{"compound": "a-In–Ga–Zn–O with cation ratio In:Ga:Zn = 5:1:6", "system": "In atom (bonded to 5 O; 3.59 Å from the defect) at an O vacancy holding one H (charge -1; as H on metal; the missing O was bonded to 1 In and 3 Zn; nearest metals Zn at 1.6 Å, Zn at 1.8 Å, In at 2.0 Å, Zn at 2.2 Å and Zn at 3.1 Å)", "method": "r²SCAN", "remark": "not checked against measurements; a learned potential made the glass; it may ionize in a larger cell; metals trap two of the electrons, and in HSE06 such forms are almost never as stable as charge +1; without the cell's charged background, about 0.2 eV higher per unit of positive charge; with the core hole its sign may differ", "In 1s binding energy shift without final-state effects, relative to the In average in the defect-free film [eV]": 0.39, "initial-state In 1s core-level binding energy shift relative to the same atom in the defect-free structure [eV]": 0.10}
{"compound": "m-HfO₂", "system": "substitutional As on the Hf site (AsHf), charge 0, spin 1/2, about C1 symmetry, nucleus: O with 1 As at 1.80 Å and 2 Hf at 2.16 to 2.21 Å, 1.8 Å from the atom with the most spin", "method": "DD-PBE0 on HSE06 geometries", "remark": "this charge is never the stable one", "isotropic ¹⁷O hyperfine constant A_iso [MHz]": -43.3, "¹⁷O anisotropic HFCC A_aniso (A∥ = A_iso + 2A_aniso) [MHz]": -16.9, "oxygen-17 quadrupole coupling constant (QCC) [MHz]": -7.18, "spin-up minus spin-down electron count in the atom's Voronoi cell [electrons]": 0.098}
{"compound": "reaction Si2H6* → 2 SiH3* on Mo/Si-terminated tetragonal MoSi2(110)", "method": "rev-vdW-DF2", "remark": "it probably has a faster way to split", "d(Si–Si) at the saddle point for the bond being cleaved [angstrom]": 3.24, "magnitude of the imaginary frequency at the transition state in the rigid-slab approximation [1/cm]": 201, "net Bader charge on the adsorbate in the activated complex [e]": -0.32, "ΔE_ZPE‡ for the forward reaction [eV]": 0.00}
{"compound": "fluorinated β-Ga2O3(010), with 11.6 F per nm²", "system": "reaction Ga* + F* + H(Me2amd)(g) → Ga(Me2amd)* + HF(g) (Me2amd = N,N'-dimethylacetamidinate) at a top Ga atom (originally bonded to 3 F and 2 O), 1.37 nm² cell", "method": "HSE06-D3(BJ)//r2SCAN+rVV10", "remark": "not checked against measurements; the surface is metastable, as it has a lower form", "reaction energy for uptake of the ligand [eV]": -1.44}
{"compound": "gaseous MoF4Cl", "method": "PBE0-D3(BJ)", "smallest Mo-F interatomic distance, central atom to ligand [angstrom]": 1.797, "longest Mo–F distance from central atom to ligand [angstrom]": 1.867, "Mo-Cl bond distance, center to ligand [angstrom]": 2.213, "IAO atomic charge at the Mo centre [e]": 1.95, "q_Bader(Mo), central atom [e]": 2.73}
{"compound": "Hf(NEtMe)4 adsorbed on bare Pt(111)", "system": "coverage 0.60 × 10¹⁴ cm⁻², molecular state", "method": "r2SCAN+rVV10", "total Bader charge summed over the adsorbate atoms, net of nuclear charge [e]": 0.73, "ΔΦ [eV]": -1.49}
{"compound": "W", "space_group": "Im-3m", "system": "(111) biaxial tension, equal in-plane strains, zero out-of-plane normal stress", "method": "r²SCAN", "remark": "not checked against measurements; approximate; only a few wavevectors were tested", "critical true stress σc (phonon instability occurs first) [GPa]": 46.3, "biaxial ε_eng at instability onset [%]": 11.9}
{"compound": "one indium atom on free-standing graphene with a six-atom hole (one ring) whose 6 rim atoms are replaced by nitrogen", "method": "RPBE on r2SCAN+rVV10 geometries", "remark": "not checked against measurements; leaving the opening costs more", "Eb for penetration through the sheet, from the landing site [eV]": 0.39}
{"compound": "a-SiBCN containing 8 at.% H (Si₂₈B₂₄N₅₄C₈H₁₀ cell)", "system": "reaction Si-C + HBr → Si-Br + H-C of one molecule with one Si-C bond, single site chosen for a low-energy transition state: bond length 1.93 Å, Si under attack with 3 N and 1 C neighbors, departing C with 2 B and 2 Si neighbors and angles to the bond of 95°, 112° and 129°", "method": "r2SCAN+rVV10", "remark": "barely checked against measurements; the glass is a bond-switching model; this glass's gap and easiest reactions may be those of defects; probably about 0.2 eV too low, to judge by coupled cluster on molecules", "relative TS energy ΔETS (w.r.t. the gas-phase reactant and guest-free glass) [eV]": 1.04, "activation barrier ΔE‡ referenced to the molecule's most stable precursor state at the bond [eV]": 1.60}
{"compound": "amorphous ternary oxide containing indium and zinc in a mole ratio of 1 to 1", "system": "In atom (bonded to 5 O; 3.06 Å from the defect) at an O vacancy holding one H (charge -1; as H on metal; the missing O was bonded to 2 In and 1 Zn; nearest metals In at 1.9 Å, Zn at 2.1 Å, In at 2.2 Å, In at 3.2 Å and Zn at 3.6 Å)", "method": "LAK on r2SCAN geometries", "remark": "such values missed their lab check, which had only other elements; a learned potential made the glass; the structure isn't a minimum in HSE06; it may ionize in a larger cell; metals trap two of the electrons, and in HSE06 such forms are almost never as stable as charge +1", "C_Q(¹¹⁵In) [MHz]": -226}
{"compound": "F atom loss from gaseous ZrF₂(OH) to form ZrF(OH)", "method": "CCSD(T)//ωB97X-D3(BJ)", "remark": "not checked against measurements; a ground state's spin is unsure", "D_0 [eV]": 6.99}
{"compound": "the reaction WI3* → WI2* + I* on Si-terminated tetragonal WSi2(112)", "method": "r2SCAN+rVV10//rev-vdW-DF2", "remark": "this method puts whole depositions too far uphill", "ΔE_rxn (species adsorbed separately) [eV]": -0.27}
{"compound": "Y₂Ni₂Sn", "space_group": "Immm", "system": "crystal structure from r²SCAN, cell edges a, b, c in order of increasing length", "method": "r2SCAN with spin–orbit coupling", "G/A (ballistic) across (111) [×10¹⁵ S/m²]": 0.473}
{"compound": "SiF₄ on Ru(0001) with every fcc hollow filled by H", "system": "coverage 0.99 × 10¹⁴ cm⁻², molecular state", "method": "r2SCAN+rVV10", "shortest nonbonded F···Ru distance between adsorbate F and surface Ru [angstrom]": 3.57, "largest change in Si–F bond distance upon adsorption [angstrom]": 0.002}
{"compound": "RuTi", "space_group": "Pm-3m", "system": "Co diffusion by exchange with a vacancy, Ti-site species + V_Ti pair, chemical-potential range cut off by elemental precipitation or spontaneous vacancies, stability against other compounds not imposed", "method": "PBEsol on r2SCAN geometries", "remark": "the same calculation in r2SCAN missed its lab check; an upper bound; diffusion in real samples may be far faster", "diffusion activation energy at the equilibrium vacancy concentration under Ru-rich conditions [eV]": 5.08, "diffusion activation energy at the equilibrium vacancy concentration under Ti-rich conditions [eV]": 6.59}
{"compound": "gas-phase reaction WOF4 → WOF3 + F", "method": "CCSD(T)//PBE0-D3(BJ)", "bond dissociation enthalpy at 298 K [kJ/mol]": 538.3}